Q: What does PBEsol give for Sc4BCl5 (C2/m)?
A: The formation energy is -1.74 eV per atom.

Q: What does PBEsol give for monoclinic NaMo2O4 (P2_1/m)?
A: The volume is 12.0 Å³ per atom.